First-principles data

cubic HfZr3CN3 (space group Pm-3m) by HSE03 -> bulk modulus B_0 268 GPa